Calculated properties

fluorinated α-Al2O3(0001), with 10.2 F per nm², reaction Al(acnac)2* + F* + Hacnac(g) → Al(acnac)3* + HF(g) (acnac = 4-iminopent-2-en-2-olate) at a top Al atom (originally bonded to 3 F and 3 O), in a rebuilt form of the surface, 1.37 nm² cell by RPBE//r2SCAN+rVV10 (remark: not checked against measurements; a state may be metastable; crowded by its periodic images; the surface has many rebuilt forms, and lower ones may exist) -> reaction energy of ligand uptake 2.05 eV
HfC in Fm-3m, Cd migration by the vacancy mechanism, on Hf's site, paired with a vacancy of Hf, rich limits set by the pure elements or spontaneous vacancies, ignoring other compounds by PBEsol on r2SCAN geometries (remark: the same calculation in r2SCAN missed its lab check; a lower resting form isn't counted; a lower path may be missing; diffusion in real samples may be far faster) -> Hf-rich activation energy for diffusion via equilibrium vacancies 9.66 eV, C-rich activation energy for diffusion via equilibrium vacancies 8.44 eV
clean Co(0001) surface, band of the Mo-O stretch of O bonded to Co and Mo (one mode per cell) at the reacting site after the step MoO2Cl2 → MoO2Cl* + Cl*, 0.8 nm² cell by r2SCAN+rVV10 (remark: the product may have lower forms) -> mean internuclear distance r of the bonds taking part in the stretch 1.750 Å, k_∥ (Cartesian, interatomic, along the bond) 32.7 eV/Å²
amorphous In-Ga-Zn oxide (In:Ga:Zn = 1:3:2), In atom (bonded to 5 O; 3.31 Å from the defect) at an O vacancy holding one H (charge -1; as H on metal; the missing O was bonded to 2 Ga and 1 Zn; nearest metals Ga at 1.6 Å, Zn at 1.7 Å, Ga at 1.9 Å, Ga at 2.9 Å and Zn at 3.4 Å) by HSE06 on r2SCAN geometries (remark: such values missed their lab check, which had only other elements; a learned potential made the glass; it may ionize in a larger cell; metals trap two of the electrons, and in HSE06 such forms are almost never as stable as charge +1) -> ¹¹⁵In NQCC (C_Q) -323 MHz
Si nitride Si-N bond cleavage by H2F3⁻ (Si(OH)2F-NHSiH3 cluster, aqueous phase), 3 further explicit waters, etchant at 1 mol/L, associative path by r2SCAN-D4/SMD//B3LYP-D4 (remark: this method missed its lab check; the change with temperature is unreliable; ωB97M-V's Si-N barriers are far below those from measured etch rates) -> log10 k (Eyring, per bond, k in s⁻¹, 80 °C, 1 M etchant) 6.0
GaF3(01-12) + 1 GaF3 unit, ligand transfer F* + AlCl(CH3)2 → CH3* + AlFCl(CH3), which hands CH3 to the added Ga atom (originally bonded to 6 F), 2.01 nm² cell by rev-vdW-DF2//r2SCAN+rVV10 (remark: not checked against measurements) -> energy of the deepest minimum found relative to the separated reactants -3.62 eV, ΔE from the most strongly bound state found to the isolated products 2.05 eV
Cr diffusion along the (10-12)[1-210] symmetric tilt grain boundary in hcp Ru by r2SCAN (remark: this method missed its lab check) -> E_seg relative to the most stable bulk Ru site (negative = bound) -0.41 eV
vapor-phase ligand metathesis of RhF6 with SiCl4 giving RhClF5 and SiCl3F by CCSD(T)//ωB97X-D3(BJ) (remark: not checked against measurements) -> enthalpy of reaction at 298 K -99.3 kJ/mol
ZB InP, antisite P on the In sublattice (PIn), charge +1, spin 1/2, about C3v symmetry, nucleus: In with 4 P at 2.56 Å, 6.46 Å from the atom with the most spin, mean of 3 alike by PBEsol on HSE06 geometries (remark: its structure isn't quite that of the measured centre; the isotropic part lacks core polarization) -> ¹¹⁵In isotropic hyperfine constant 53.7 MHz, axial component of the ¹¹⁵In hyperfine tensor, (A∥ − a_iso)/2 2.32 MHz
(010) surface of NiSi (indexed in Pnma with b as the shortest axis), initially clean, following adsorption of 7.1 nitrogen atoms per nm², reaction N(g) → N(surface), 1.13 nm² cell by r2SCAN+rVV10 (remark: not checked against measurements; a rebuilt layer, which a real surface needn't reach; the starting surface has a lower form) -> average reaction energy from zero to this coverage -6.00 eV
thermal Mo ALD recipe on Mo(110) with MoO2Cl2 dosed first and AlH3(N(CH3)3) second, doses: 10 Pa for 2 s then 100 Pa for 10 s, with 5 s purges by a mean-field microkinetic model on rev-vdW-DF2 (worse than guessing on published processes) (remark: this model missed its lab check; saturation is unsure, as dense layers rebuild the surface; the cycles deposit an excess of the co-reactant's metal, with solid Al2O3 favoured; the co-reactant alone keeps depositing its own metal; not yet steady) -> net growth per cycle (GPC) of Mo at 400 °C 0.00 atoms/nm²
amorphous Ga-Zn oxide (Ga:Zn = 1:5), O atom (neighbours Zn at 2.00 Å (which has 4 O), Zn at 2.01 Å (4 O), Zn at 2.05 Å (4 O), Zn at 2.06 Å (4 O); 2.86 Å from the defect) at an O vacancy (charge +2; the missing O was bonded to 1 Ga and 3 Zn; nearest metals Zn at 2.2 Å, Zn at 2.4 Å, Zn at 2.8 Å, Ga at 2.9 Å and Ga at 3.1 Å), 1 eV broadening, energy scale calibrated to ZnO's measured peak by r2SCAN with half a core hole (remark: not checked against measurements; a learned potential made the glass; includes a lasting rearrangement of the glass) -> O K-edge XAS peak cross-section (1st of 3 peaks) 1.17 Mb, O K-edge absorption cross section at the 2nd of 3 peaks 0.91 Mb, absolute height of the 3rd of 3 oxygen K-edge absorption peaks 0.60 Mb